First-principles data

Task: estimate the r²SCAN+rVV10 result for SnSrGe3 (space group R-3m, no. 166).
Answer: atomic volume 26.7 Å³ per atom

Q: What does DFT (r2SCAN) give for NbSnBaN3 (space group P21/c, no. 14)?
A: The atomic volume is 19.0 Å³ per atom.

Task: estimate the DFT (r2SCAN) result for pentlandite-type Co9Se8.
Answer: atomic volume 16.6 Å³ per atom

Task: estimate the DFT (r2SCAN) result for Pt2FeMo (space group I4/mmm, no. 139).
Answer: atomic volume 14.5 Å³ per atom

Q: What does DFT (r2SCAN) give for Al3C (space group P-3m1, no. 164)?
A: The atomic volume is 14.3 Å³ per atom.

Task: estimate the DFT (r2SCAN) result for MoTa2N (space group P21/m, no. 11).
Answer: atomic volume 14.0 Å³ per atom

Task: estimate the DFT (r2SCAN) result for TiMo2N4 (space group C2/m).
Answer: atomic volume 10.7 Å³ per atom

Q: What does DFT-PBEsol give for CoTi2Zr (space group Cmcm, no. 63)?
A: The atomic volume is 16.3 Å³ per atom.

Q: What does r²SCAN+U+rVV10 give for Sn2CoO2F3 (space group P21/c, no. 14)?
A: The atomic volume is 14.5 Å³ per atom.

Q: What does DFT (r2SCAN) give for Mn2Ti4SiC5 (space group P63/mmc, no. 194)?
A: The atomic volume is 10.3 Å³ per atom.

Q: What does DFT (r2SCAN) give for AlGaLa (space group I41md, no. 109)?
A: The atomic volume is 24.5 Å³ per atom.

Task: estimate the DFT (r2SCAN) result for AlInMg2Er2La2 (space group P-4m2, no. 115).
Answer: atomic volume 27.4 Å³ per atom

Q: What does DFT (r2SCAN) give for ScTcO4 (space group I41md)?
A: The atomic volume is 11.4 Å³ per atom.

Task: estimate the r²SCAN+rVV10 result for Sc2Ge2Te5 (space group P1, no. 1).
Answer: atomic volume 28.6 Å³ per atom

Task: estimate the r²SCAN+rVV10 result for Ta2SbO7 (space group Cc, no. 9).
Answer: atomic volume 12.1 Å³ per atom

Q: What does DFT (r2SCAN) give for ZrY4Si (space group Pbcm, no. 57)?
A: The atomic volume is 28.2 Å³ per atom.